GeGa2Se2Te2 [I-4m2] by DFT-r2SCAN → volume 24.7 Å3/atom
tetragonal ordered GeTe0.5S0.5 [P4/mmm, tetragonal] by DFT-PBE → volume 23.8 Å3/atom
monoclinic ZrWMo2N4 [P2/m, monoclinic] by rVV10 → DOS near E_F (about ±0.2 eV) 0.467 states/eV per atom
Sn3TiS4Se4 [P3m1] by PET-MAD-S 1.6+D3(BJ) (machine-learned potential) → C44 9.55 GPa